DFT (PBEsol) gives rhombohedral SICl (space group R-3) an average electron effective mass of 1.99 m_e.

DFT (PBEsol) gives orthorhombic Al5P2As3 (space group Imm2) (same cell size and shape as Ga5P2As3) (remark: doubtful) an average electron effective mass of 0.33 m_e.

r2SCAN meta-GGA gives LiHNb2O6 (space group R3) (remark: doubtful) an average electron effective mass of 1.76 m_e.

DFT (PBE) gives orthorhombic Y2Sc2InGa2N7 (space group Imm2) (remark: doubtful) an average electron effective mass of 0.36 m_e.

DFT (PBEsol) predicts that monoclinic CuCrO2 (space group C2/m) (+2.4% [001] uniaxial strain, lateral dimensions fixed) has an average electron effective mass of 0.91 m_e.

vdW-DF predicts that layered Li2MnO3 (space group C2/m) (+1.5% biaxial strain in the (001) plane) (remark: doubtful) has an average electron effective mass of 3.89 m_e.

DFT-LDA gives cubic GeBr4 (space group P-43m) (remark: doubtful) an average electron effective mass of 0.34 m_e.

revTPSS gives rhombohedral SnPb4SeTe4 (space group R3m) (remark: doubtful) an average electron effective mass of 0.13 m_e.